DFT results

the orthorhombic perovskite-type LaScO3 (100)/Ti (0001) interface was studied in r2SCAN+rVV10, where its interfacial distance equals 1.23 angstrom.

Within r2SCAN+rVV10, TiN(001) on Zr-ended SrZrO3(010) (orthorhombic perovskite structure) is found to have an interfacial distance of 2.11 angstrom.

Cr(110) on YAlO3(100) (orthorhombic perovskite structure) was studied in r2SCAN+rVV10, where its interfacial distance equals 1.62 angstrom.

Within r2SCAN+rVV10, Ta(110) on MgTiO3(10−14) (ilmenite structure) is found to have an interfacial distance of 1.41 angstrom.

the A-type sesquioxide-type La2O3 (0001)/Ir (001) interface was studied in r2SCAN+rVV10, where its interfacial distance equals 1.95 angstrom.

Sr(001) on La2O3(0001) (A-type sesquioxide structure) was studied in r2SCAN+rVV10, where its interfacial distance equals 2.33 angstrom.

Hf(0001) on LiF(110) (rock salt structure) was studied in r2SCAN+rVV10, where its interfacial distance equals 2.39 angstrom.

Ir(111) on Y2Si2O7(110) (thortveitite structure) was studied in r2SCAN+rVV10, where its interfacial distance equals 2.20 angstrom.